Calculated properties

decomposition of surface-bound CFCOH to surface-bound CFCO and hydrogen adatom on Cu(111)
functional: rev-vdW-DF2
d(O–H) at the transition state for the bond being cleaved: 1.45 Å
absolute value of the transition-state imaginary frequency, frozen slab: 1484 cm⁻¹
q_Bader(ads) at the TS: -0.84 e
zero-point energy correction to the forward activation energy: -0.23 eV

substitutional Ru impurity at a lattice site 4.4 Å beneath the (110) surface of Mo
functional: rev-vdW-DF2
Δz of Ru from the topmost clean-surface atoms (positive outward): -4.38 Å
Ru off-centering distance: 0.01 Å
shortest Ru–Mo distance: 2.74 Å
Bader charge on Ru: -0.74 e
maximum host-atom displacement: 0.04 Å

alpha-quartz SiO2 (P3221), B on Si's site next to a vacancy of O, charge 0, spin 1/2, about C1 symmetry, nucleus: Si with 3 O at 1.62 to 1.63 Å, with the most spin
functional: DD-PBE0 on HSE06 geometries
integrated spin magnetization in the atom's Voronoi volume: 0.713 electrons

free-standing Hf₀.₅Zr₀.₅O₂ slab (parent phase: tetragonal P42/nmc, orientation: (001), cation layers: 4), Miller indices referred to a 3.6 × 3.6 × 5.2 Å cell, alternating Hf and Zr planes, 2 H₂O adsorbed per 26 Å² cell on each surface
functional: HSE06 on r²SCAN+rVV10 geometries
remark: not checked against measurements
relative energy of the parent bulk polymorph, referenced to bulk monoclinic P21/c: 124.3 meV per cation

amorphous In-Ga-Zn oxide (In:Ga:Zn = 1:3:2), Ga atom (bonded to 4 O at 1.81 to 1.87 Å), defect-free, quenched sample 2
functional: r2SCAN
remark: such values missed their lab check; a learned potential made the glass
quadrupole interaction constant C_Q of the ⁷¹Ga nucleus: 14.3 MHz
EFG asymmetry parameter η: 0.23

hydrogenation of the surface acac ligand to Hacac* by H₂O₂*, leaving OOH*, on Ir(111), Hacac: acetylacetone (enol), acac: acetylacetonate
functional: harmonic transition-state theory on optB88-vdW//rev-vdW-DF2
remark: the same calculation in rev-vdW-DF2 missed its lab check on barriers; a lower minimum than the products' lies just after the saddle
log10 of the reverse rate constant in s⁻¹ at 300 °C, per site at unit coverages: 13.1

atomic Cl adsorbed on TiN(111), with a full layer of O in the places of the next N, and H on one O in three, coverage of 1.08 × 10¹⁴ cm⁻²
functional: r²SCAN+rVV10
remark: an idealized termination; a bond of the surface opens
net atoms-in-molecules (Bader) charge on the adsorbate: -0.61 e
work function change upon adsorption: 0.44 eV
absolute net spin population of the adsorbate from Hirshfeld analysis: 0.00 μ_B

rutile polymorph of TiO₂, (111)-oriented single-domain C2/m film, biaxial misfit strain um = -1%, parent rutile axes ordered a ≤ b, 0 K, fixed-strain boundary conditions
functional: LDA
remark: the same calculation in r2SCAN+rVV10 missed its lab check; functionals disagree over twofold along one direction; undoped rutile TiO2 comes out much too soft
lowest principal static dielectric constant: 127
intermediate principal value of the static permittivity tensor: 184
highest principal value of the static permittivity tensor: 288

gas-phase reaction CO → C + O
functional: ωB97M(2)//PBE0-D3(BJ)
remark: not checked against measurements
enthalpy change for the reaction at 298 K: 1075.2 kJ/mol

aqueous cleavage of the Zn-O bond of Zn(OH)(H2O)2-OZn(OH)(H2O)2 (a cluster model of an oxide of In, Ga, Zn or Sn, such as IGZO or ITO) by oxalic acid, extra explicit waters: 3, etchant: 1 M, path: new group binds to the metal first
functional: ωB97M-V/C-PCM//B3LYP-D4
remark: this method missed its lab check; the change with temperature is unreliable; the metal has fewer neighbors than in many solids, so may react far more easily than its film; the metal may hold too few waters; ωB97M-V's barriers on metals are below measured ones; forms with a further bridge, which can be much lower, were left out
log₁₀(k_TST/s⁻¹) per bond (80 °C, [etchant] = 1 M): 9.1

amorphous oxide with a metal composition of In:Ga:Zn = 3:1:2, In atom (neighbours O at 2.19, 2.24, 2.24, 2.33 and 2.64 Å; H at 2.37 Å; nearest metal Ga at 2.86 Å; 2.2 Å from the defect) with the most spin in its sphere at an O vacancy holding one H (charge 0; as H on metal; the missing O was bonded to 2 In, 1 Ga and 1 Zn; nearest metals Zn at 1.9 Å, Ga at 2.0 Å, In at 2.1 Å, In at 2.2 Å and Ga at 3.7 Å)
functional: LAK on r²SCAN geometries
remark: a learned potential made the glass; it may ionize in a larger cell; this form is never the stable one in HSE06
s-orbital spin population in the atom's PAW sphere: 0.207 electrons
p-electron spin moment of the atom within its PAW sphere: 0.075 electrons
l = 2 spin population in the atom's PAW augmentation sphere: -0.001 electrons

TaSi₂ (P6₂22, No. 180), stoichiometric compound
functional: RPBE + transition-state theory with r²SCAN vibrations
remark: the same calculation in r2SCAN missed its lab check on diffusion in compounds; a lower path may exist
Arrhenius activation energy of the c-axis mass-transport diffusion coefficient of complete formula units (not a tracer coefficient) at 300 °C: 5.13 eV
lg(D∥c/(cm²/s)) for net, non-tracer transport of complete formula units, T = 100 °C: -69.4
lg(D∥c/(cm²/s)) for net, non-tracer transport of complete formula units, T = 300 °C: -45.2
lg(D∥c/(cm²/s)) for net, non-tracer transport of complete formula units, T = 400 °C: -38.5